DFT results

C$_{3}$H$_{3}$N$_{7}$Se$_{3}$ (#2) / r2SCAN+D3(BJ) / volumetric mass density 2.811 g/cm³ / avg. NN distance r$_{NN}$ 1.364 Å / a 4.922 Å / length of lattice vector b 7.454 Å / c-axis length 12.32 Å / average distance from the Se site to the atoms in its nearest-neighbour shell 1.962 Å
BAl$_{4}$AsSb$_{4}$ (#44) / r2SCAN / volumetric mass density 4.359 g/cm³ / avg. NN distance r$_{NN}$ 2.473 Å / a 4.175 Å / length of lattice vector b 21.09 Å / c-axis length 5.889 Å / avg. NN distance at the B site (4 neighbors) 2.342 Å
Ba$_{2}$CdPb$_{7}$ (#115) / r2SCAN / volumetric mass density 8.541 g/cm³ / avg. NN distance r$_{NN}$ 3.277 Å / a 5.061 Å / c-axis length 13.95 Å / average distance from the Pb site to the atoms in its nearest-neighbour shell 3.189 Å
KVN$_{2}$ (#227) / PBEsol / volumetric mass density 2.840 g/cm³ / avg. NN distance r$_{NN}$ 2.182 Å / a 8.204 Å / avg. NN distance at the K site (20 neighbors) 3.462 Å
In$_{5}$SbSe$_{9}$ (#157) / r2SCAN+D3(BJ) / volumetric mass density 5.955 g/cm³ / avg. NN distance r$_{NN}$ 2.673 Å / a 6.885 Å / c-axis length 9.553 Å / average distance from the Se site to the atoms in its nearest-neighbour shell 2.814 Å
W$_{4}$GaTe$_{4}$Se$_{4}$ (#216) / PBEsol / volumetric mass density 9.138 g/cm³ / avg. NN distance r$_{NN}$ 2.510 Å / a 10.59 Å / avg. NN distance at the W site (3 neighbors) 2.493 Å
Cd$_{3}$HgSe$_{4}$ (#221) / r2SCAN / volumetric mass density 7.657 g/cm³ / avg. NN distance r$_{NN}$ 2.850 Å / a 5.699 Å / avg. NN distance at the Se site (6 neighbors) 2.850 Å
Cu$_{2}$CdGeS$_{2}$Te$_{2}$ (#5) / r2SCAN / volumetric mass density 5.440 g/cm³ / avg. NN distance r$_{NN}$ 2.410 Å
Fe5In2Si (Fmmm) / PBEsol (remark: not the ground state) / volumetric mass density 8.936 g/cm³ / avg. NN distance r$_{NN}$ 2.457 Å / a 5.661 Å / length of lattice vector b 5.665 Å / c-axis length 12.44 Å / avg. NN distance at the In site (14 neighbors) 2.803 Å
CoAg$_{5}$Al (#107) / PBEsol / volumetric mass density 9.539 g/cm³ / avg. NN distance r$_{NN}$ 2.742 Å / a 2.845 Å / c-axis length 26.89 Å / avg. NN distance at the Ag site (12 neighbors) 2.823 Å
Cr$_{2}$Ir$_{3}$ (#139) / PBEsol / volumetric mass density 17.39 g/cm³ / avg. NN distance r$_{NN}$ 2.569 Å / a 2.662 Å / c-axis length 18.35 Å / avg. NN distance at the Ir site (12 neighbors) 2.659 Å
La$_{2}$WO$_{6}$ (#12) / PBEsol / volumetric mass density 7.215 g/cm³ / avg. NN distance r$_{NN}$ 2.075 Å / a 16.27 Å / length of lattice vector b 3.863 Å / c-axis length 8.318 Å / lattice parameter β (conventional cell) 100.9 degrees